Simulation summary

We ran PBEsol on La3Al4Ge2(010) surface in C2/m, no. 12 (6.5 Å thick film) and found that its near-Fermi-level density of states (DOS, window half-width ≈ 0.2 eV) is 0.730 states/eV per atom. When AuAl(110) surface in P4/nmm, no. 129 (10.0 Å thick film) is calculated with PBEsol, the near-Fermi-level density of states (DOS, window half-width ≈ 0.2 eV) is 0.241 states/eV per atom. When Ca3YHf2As6(010) surface in C2/m, no. 12 (5.9 Å thick film) is calculated with MS0, the near-Fermi-level density of states (DOS, window half-width ≈ 0.2 eV) is 0.443 states/eV per atom. We ran BLYP on the (010) surface of Mg2ZnSi in Amm2 (7.8 Å film) and found that its near-Fermi-level density of states (DOS, window half-width ≈ 0.2 eV) is 0.459 states/eV per atom.